DFT results

CuSrAsF in P4/nmm by r2SCAN+rVV10 => formation energy per atom -1.98 eV/atom